DFT results

Within ωB97M-V//r2SCAN+rVV10, the reaction Hf(CO)* + 4 F* → Hf vacancy + HfF4(CO)(g) at a top Hf atom (originally bonded to 6 F; already out on the surface, 6.3 Å from its lattice site) on fluorinated monoclinic HfO2(-111), with 18.3 F per nm² (in a rebuilt form of the surface, 1.31 nm² cell) (remark: not checked against measurements; a state may be metastable; the surface has many rebuilt forms, and lower ones may exist; the surface is metastable, as it has a lower form) is found to have a desorption energy of the etch product of 2.84 eV. Within RPBE//r2SCAN+rVV10, the reaction AlH3* → Al vacancy + AlH3(g) at a top Al atom (originally bonded to 6 F) on alpha-AlF3 (01-12), 6-fold coordinated site (1.92 nm² surface cell) (remark: not checked against measurements) is found to have a desorption energy of the etch product of 2.79 eV.